Calculated properties

HgGa2SnAs4 [I-4] by r²SCAN+rVV10 -> density 6.28 g/cm³, energy above competing phases 26 meV/atom, cohesive energy 3.04 eV/atom, states at Fermi level 0.00 per eV per atom
FeGe2As [R3m] by r2SCAN -> net moment 0.0 μB/atom
BaSm2Mn2Sb4 [I-42d] by r2SCAN -> bulk modulus 43 GPa
Sr2YPSe6 [I4/mcm] by r2SCAN -> energy of formation -1.3 eV/atom